{"formula": "rhombohedral SrAu4As2", "sg": "R-3m, no. 166", "xc": "DFT (r2SCAN)", "ΔE_f [eV atom⁻¹]": -0.34}